First-principles data

KPdF6 (space group R-3m)
functional: GGA-PBEsol
density of states within about 0.2 eV of the Fermi level: 1.161 states/eV per atom

HfTiRu3 (space group P4mm)
functional: PET-OMat-S (machine-learned potential)
lowest optical phonon at the zone centre (negative if imaginary): 11.65 cm⁻¹